Simulation summary

crystal  system  method  result
Ru(tmm)(CO)2 adsorbed on Ru(10-15)  tmm: trimethylenemethane  rev-vdW-DF2  Bader charge on the adsorbate (net) -1.07 e; adsorption-induced work function change at a coverage of one adsorbate per 1.35 nm² -0.09 eV; ω_max of the adsorbate (harmonic) 3101 1/cm
Mo((CH3)3CN)2(CH3NCH2)(N(CH3)2) adsorbed on Mo(111)  -  rev-vdW-DF2  Bader charge on the adsorbate (net) -2.36 e; adsorption-induced work function change at a coverage of one adsorbate per 1.55 nm² -1.14 eV; ω_max of the adsorbate (harmonic) 3121 1/cm